Computed values

Task: estimate the DFT (r2SCAN) result for cubic tantalum germanide (Ta7Ge) (space group Pm-3, No. 200).
Answer: electronic density of states near the Fermi level (within about 0.2 eV) 0.680 states/eV per atom, isotropic shear modulus μ (Hill approximation) 94.93 GPa, Young's modulus (Voigt–Reuss–Hill average) 245.7 GPa, C11 339.0 GPa, C12 128.5 GPa and C44 88.59 GPa

Task: estimate the AM05 result for tetragonal YScAu2Cd2 intermetallic (space group P4/mmm, No. 123).
Answer: electronic density of states near the Fermi level (within about 0.2 eV) 0.482 states/eV per atom

Task: estimate the hybrid DFT (HSE06) result for cubic PdCu4In intermetallic (space group F-43m, No. 216).
Answer: electronic density of states near the Fermi level (within about 0.2 eV) 0.220 states/eV per atom

Q: What does DFT (PBEsol) give for orthorhombic NbW5Mo intermetallic (space group Fmm2, No. 42) (biaxial ε∥ = +2.25%, (001) plane)?
A: The electronic density of states near the Fermi level (within about 0.2 eV) is 0.448 states/eV per atom, the energy difference ΔE with respect to the unstrained lattice is 23.47 meV/atom and the mean biaxial stress (tension positive) is 10.05 GPa.